GaAl2Sb3 (space group P3m1), neutral Al vacancy (site 2 of 2), 24-atom cell / revPBE / theoretical largest energy gap near the Fermi level 0.304 eV / theoretical energy separation between the highest filled and lowest empty states 0.000 eV
tetragonal CsY₂CAs (space group P4mm), biaxially strained by +1% in the ordered crystal's own (001) plane / DFT-PBEsol / theoretical largest energy gap near the Fermi level 0.399 eV / theoretical energy separation between the highest filled and lowest empty states 0.399 eV
NaAsF6 (space group R-3) / DFT-PBE / theoretical largest energy gap near the Fermi level 5.150 eV / theoretical energy separation between the highest filled and lowest empty states 5.150 eV
rhombohedral ordered PbS₀.₅Te₀.₅ (space group R3̄m), point defect V_{Te}×, cell size N_atoms = 28 / HSE06@PBE / theoretical largest energy gap near the Fermi level 0.412 eV / theoretical energy separation between the highest filled and lowest empty states 0.402 eV